DFT results

Sn4AsP3 (Pm-3m, cubic) | PBEsol | frequency of the lowest Γ-point optical mode (negative values denote imaginary frequencies) 52.60 cm⁻¹